Computed values

tetragonal Mg₄In₂N (I4₁/amd, #141) by r2SCAN -> volume 18 Å³/atom
tetragonal Pr₂CoGa₄Si₂ (I4/mmm, #139) by r2SCAN (remark: 4f moments left out) -> magnetic moment 0.0 μB per atom